Calculated properties

We ran PBE on FeCo4 (space group I4/mmm) and found that its magnetic moment is 1.82 μB/atom. In experiments on Fe0.2Co0.8 (alloy), the saturation moment per atom is 1.95 μB.
We ran HSEsol on the (10-10) surface of wurtzite ZnSe (space group P63mc) (13.8 Å film) and found that its calculated minimum direct band gap is 2.677 eV. In the lab, bulk ZnSe (wurtzite, P63mc) shows a band gap of 2.8 eV (0 K, direct).